Simulation summary

| formula | case | method | remark | result |
|---|---|---|---|---|
| polar orthorhombic Hf₀.₅Zr₀.₅O₂ (space group 29) with cation-site Gd at 6.25% and compensating O vacancies on 1.56% of the O sublattice | one Hf₁₅Zr₁₅Gd₂O₆₃ quasi-random supercell as a single-domain (001) film, equibiaxial strain of -1%, Voigt axes set with 1 on the long axis and 3 on the polarization vector counted from the fluorite structure | r2SCAN+rVV10 | not checked against measurements | piezoelectric constant d33,f of a clamped film (along its normal) -3.36 pm/V |
| wurtzite AlN with Lu on 8.33% of the cation sites | (0001) film at -1% biaxial strain, one quasi-random Al44Lu4N48 cell, single domain | r2SCAN+rVV10 | this method missed its lab check | piezoelectric constant d33,f of a clamped film (along its normal) 4.20 pm/V |
| wurtzite AlN with Ca on 8.33% of the cation sites and Ti on 8.33% of the cation sites | (0001) film at +1% biaxial strain, one quasi-random Al40Ca4Ti4N48 cell, single domain | DFT-PBEsol | the same calculation in r2SCAN+rVV10 missed its lab check | piezoelectric constant d33,f of a clamped film (along its normal) 8.28 pm/V |
| Pca2₁ Hf₀.₅Zr₀.₅O₂ | one Hf₁₆Zr₁₆O₆₄ quasi-random supercell as a single-domain (001) film, equibiaxial strain of -1%, Voigt axes set with 1 on the long axis and 3 on the polarization vector counted from the fluorite structure | DFT-PBEsol | not checked against measurements | piezoelectric constant d33,f of a clamped film (along its normal) -2.89 pm/V |
| Si-alloyed polar Pca2₁ Hf₀.₅Zr₀.₅O₂ with Si on 6.25% of cation sites | one Hf₁₅Zr₁₅Si₂O₆₄ quasi-random supercell as a single-domain (001) film, equibiaxial strain of -3%, Voigt axes set with 1 on the long axis and 3 on the polarization vector counted from the fluorite structure | DFT (LDA) | not checked against measurements; functionals disagree widely | piezoelectric constant d33,f of a clamped film (along its normal) -0.96 pm/V |
| Pca2₁ ZrO₂ | (001)-oriented film, ε = +1% (biaxial), monodomain, x1 along the long cell axis, x3 along P referenced to fluorite | DFT-PBEsol | not checked against measurements | piezoelectric constant d33,f of a clamped film (along its normal) -5.40 pm/V |
| polar orthorhombic ZrO₂ (space group 29) with cation-site Ga at 12.5% and compensating O vacancies on 3.12% of the O sublattice | one Zr₂₈Ga₄O₆₂ quasi-random supercell as a single-domain (111) film, equibiaxial strain of +2%, Voigt axes set with 1 on the long axis and 3 on the polarization vector counted from the fluorite structure | DFT-r2SCAN | not checked against measurements; the polar phase is strongly distorted | piezoelectric constant d33,f of a clamped film (along its normal) 1.16 pm/V |
| polar orthorhombic (Pca21) HfO2 with Al on 12.5% of the cation sites, Si on 6.25% of the cation sites and compensating vacancies on 3.12% of the O sites | stress-free, one quasi-random Hf26Al4Si2O62 cell, single domain, axis 1 the long one and 3 along the polarization as counted from fluorite | DFT (LDA) | not checked against measurements | piezoelectric constant d33,f of a clamped film (along c) -5.04 pm/V |
| wurtzite GaN with Sc on 41.7% of the cation sites | (0001) film at -3% biaxial strain, one quasi-random Ga28Sc20N48 cell, single domain | DFT (LDA) | the same calculation in r2SCAN+rVV10 missed its lab check | piezoelectric constant d33,f of a clamped film (along its normal) 3.40 pm/V |
| polar orthorhombic Hf₀.₅Zr₀.₅O₂ (space group 29) with cation-site Ca at 6.25% and compensating O vacancies on 3.12% of the O sublattice | one Hf₁₅Zr₁₅Ca₂O₆₂ quasi-random supercell as a single-domain (001) film, equibiaxial strain of 0%, Voigt axes set with 1 on the long axis and 3 on the polarization vector counted from the fluorite structure | DFT-r2SCAN | not checked against measurements | piezoelectric constant d33,f of a clamped film (along its normal) -2.73 pm/V |
| wurtzite-structure AlN containing 16.7 at.% magnesium and 8.33 at.% tantalum relative to total cations | (0001)-oriented film at -2% biaxial strain, single Al₃₆Mg₈Ta₄N₄₈ special quasirandom structure, monodomain | r2SCAN+rVV10 | this method missed its lab check | piezoelectric constant d33,f of a clamped film (along its normal) 3.96 pm/V |
| GaN (wurtzite), Sc content 25% of cation sites | (0001)-oriented film at -3% biaxial strain, single Ga₃₆Sc₁₂N₄₈ special quasirandom structure, monodomain | DFT-r2SCAN | the same calculation in r2SCAN+rVV10 missed its lab check | piezoelectric constant d33,f of a clamped film (along its normal) 1.93 pm/V |
| polar orthorhombic (Pca21) Hf0.5Zr0.5O2 with Gd on 12.5% of the cation sites and Nb on 12.5% of the cation sites | stress-free, one quasi-random Hf12Zr12Gd4Nb4O64 cell, single domain, axis 1 the long one and 3 along the polarization as counted from fluorite | DFT (LDA) | not checked against measurements | piezoelectric constant d33,f of a clamped film (along c) -5.69 pm/V |
| GaN (wurtzite), B content 4.17% of cation sites | (0001)-oriented film at -2% biaxial strain, single Ga₄₆B₂N₄₈ special quasirandom structure, monodomain | DFT-PBEsol | the same calculation in r2SCAN+rVV10 missed its lab check | piezoelectric constant d33,f of a clamped film (along its normal) 1.13 pm/V |
| polar orthorhombic (Pca21) HfO2 with Sr on 3.12% of the cation sites and compensating vacancies on 1.56% of the O sites | (111) film at +3% biaxial strain, one quasi-random Hf31SrO63 cell, single domain, axis 1 the long one and 3 along the polarization as counted from fluorite | DFT-PBEsol | not checked against measurements; functionals disagree widely | piezoelectric constant d33,f of a clamped film (along its normal) 0.79 pm/V |
| polar orthorhombic HfO₂ (space group 29) with cation-site Ba at 3.12% and compensating O vacancies on 1.56% of the O sublattice | one Hf₃₁BaO₆₃ quasi-random supercell as a single-domain (111) film, equibiaxial strain of 0%, Voigt axes set with 1 on the long axis and 3 on the polarization vector counted from the fluorite structure | DFT-r2SCAN | not checked against measurements | piezoelectric constant d33,f of a clamped film (along its normal) -2.63 pm/V |
| polar orthorhombic HfO₂ (space group 29) with cation-site Al at 12.5% and compensating O vacancies on 3.12% of the O sublattice | one Hf₂₈Al₄O₆₂ quasi-random supercell as a single-domain (111) film, equibiaxial strain of -2%, Voigt axes set with 1 on the long axis and 3 on the polarization vector counted from the fluorite structure | DFT-r2SCAN | not checked against measurements; a more distorted form of the stress-free polar phase is lower | piezoelectric constant d33,f of a clamped film (along its normal) -4.83 pm/V |
| Ti-alloyed polar Pca2₁ ZrO₂ with Ti on 12.5% of cation sites | one Zr₂₈Ti₄O₆₄ quasi-random supercell as a single-domain (111) film, equibiaxial strain of -2%, Voigt axes set with 1 on the long axis and 3 on the polarization vector counted from the fluorite structure | r2SCAN+rVV10 | not checked against measurements | piezoelectric constant d33,f of a clamped film (along its normal) -3.93 pm/V |
| wurtzite GaN with Y on 16.7% of the cation sites | (0001) film at -3% biaxial strain, one quasi-random Ga40Y8N48 cell, single domain | DFT-r2SCAN | the same calculation in r2SCAN+rVV10 missed its lab check | piezoelectric constant d33,f of a clamped film (along its normal) 1.84 pm/V |
| polar orthorhombic Hf₀.₅Zr₀.₅O₂ (space group 29) with cation-site Y at 6.25% and compensating O vacancies on 1.56% of the O sublattice | one Hf₁₅Zr₁₅Y₂O₆₃ quasi-random supercell as a single-domain (111) film, equibiaxial strain of +3%, Voigt axes set with 1 on the long axis and 3 on the polarization vector counted from the fluorite structure | r2SCAN+rVV10 | not checked against measurements | piezoelectric constant d33,f of a clamped film (along its normal) 1.96 pm/V |
| AlN (wurtzite), B content 4.17% of cation sites | (0001)-oriented film at 0% biaxial strain, single Al₄₆B₂N₄₈ special quasirandom structure, monodomain | DFT-PBEsol | the same calculation in r2SCAN+rVV10 missed its lab check | piezoelectric constant d33,f of a clamped film (along its normal) 4.30 pm/V |
| wurtzite AlN with In on 33.3% of the cation sites | (0001) film at +3% biaxial strain, one quasi-random Al32In16N48 cell, single domain | DFT-PBEsol | the same calculation in r2SCAN+rVV10 missed its lab check | piezoelectric constant d33,f of a clamped film (along its normal) 7.56 pm/V |
| wurtzite-structure AlN containing 16.7 at.% zinc and 16.7 at.% zirconium relative to total cations | (0001)-oriented film at 0% biaxial strain, single Al₃₂Zn₈Zr₈N₄₈ special quasirandom structure, monodomain | r2SCAN+rVV10 | this method missed its lab check | piezoelectric constant d33,f of a clamped film (along its normal) 7.85 pm/V |
| ZnO (wurtzite), Ca content 25% of cation sites | (0001)-oriented film at 0% biaxial strain, single Zn₃₆Ca₁₂O₄₈ special quasirandom structure, monodomain | DFT-PBEsol | the same calculation in r2SCAN+rVV10 missed its lab check | piezoelectric constant d33,f of a clamped film (along its normal) 12.79 pm/V |
| Pca2₁ HfO₂ with Al on 6.25% and Nb on 6.25% of the cation sites | one Hf₂₈Al₂Nb₂O₆₄ quasi-random supercell as a single-domain (001) film, equibiaxial strain of -2%, Voigt axes set with 1 on the long axis and 3 on the polarization vector counted from the fluorite structure | DFT (LDA) | not checked against measurements | piezoelectric constant d33,f of a clamped film (along its normal) -2.33 pm/V |
| polar orthorhombic Hf₀.₅Zr₀.₅O₂ (space group 29) with cation-site La at 12.5% and compensating O vacancies on 3.12% of the O sublattice | one Hf₁₄Zr₁₄La₄O₆₂ quasi-random supercell as a single-domain (111) film, equibiaxial strain of 0%, Voigt axes set with 1 on the long axis and 3 on the polarization vector counted from the fluorite structure | DFT-PBEsol | not checked against measurements; functionals disagree widely | piezoelectric constant d33,f of a clamped film (along its normal) -1.85 pm/V |
| Al₀.₆₇Sc₀.₃₃N (wurtzite), Ga content 16.7% of cation sites | (0001)-oriented film at -3% biaxial strain, single Al₂₄Sc₁₆Ga₈N₄₈ special quasirandom structure, monodomain | r2SCAN+rVV10 | this method missed its lab check | piezoelectric constant d33,f of a clamped film (along its normal) 4.38 pm/V |
| polar orthorhombic Hf₀.₅Zr₀.₅O₂ (space group 29) with cation-site Sc at 6.25% and compensating O vacancies on 1.56% of the O sublattice | one Hf₁₅Zr₁₅Sc₂O₆₃ quasi-random supercell as a single-domain (111) film, equibiaxial strain of -1%, Voigt axes set with 1 on the long axis and 3 on the polarization vector counted from the fluorite structure | r2SCAN+rVV10 | not checked against measurements | piezoelectric constant d33,f of a clamped film (along its normal) -2.08 pm/V |
| wurtzite GaN with Ca on 16.7% of the cation sites and Ti on 16.7% of the cation sites | (0001) film at +2% biaxial strain, one quasi-random Ga32Ca8Ti8N48 cell, single domain | r2SCAN+rVV10 | this method missed its lab check | piezoelectric constant d33,f of a clamped film (along its normal) 7.11 pm/V |
| polar orthorhombic Hf₀.₅Zr₀.₅O₂ (space group 29) with cation-site Lu at 6.25% and compensating O vacancies on 1.56% of the O sublattice | one Hf₁₅Zr₁₅Lu₂O₆₃ quasi-random supercell as a single-domain (001) film, equibiaxial strain of -2%, Voigt axes set with 1 on the long axis and 3 on the polarization vector counted from the fluorite structure | DFT-r2SCAN | not checked against measurements | piezoelectric constant d33,f of a clamped film (along its normal) -1.43 pm/V |
| polar orthorhombic Hf₀.₅Zr₀.₅O₂ (space group 29) with cation-site Ca at 3.12% and compensating O vacancies on 1.56% of the O sublattice | one Zr₁₆Hf₁₅CaO₆₃ quasi-random supercell as a single-domain (111) film, equibiaxial strain of 0%, Voigt axes set with 1 on the long axis and 3 on the polarization vector counted from the fluorite structure | r2SCAN+rVV10 | not checked against measurements | piezoelectric constant d33,f of a clamped film (along its normal) -2.13 pm/V |
| GaN (wurtzite), La content 16.7% of cation sites | (0001)-oriented film at 0% biaxial strain, single Ga₄₀La₈N₄₈ special quasirandom structure, monodomain | DFT-r2SCAN | the same calculation in r2SCAN+rVV10 missed its lab check | piezoelectric constant d33,f of a clamped film (along its normal) 2.98 pm/V |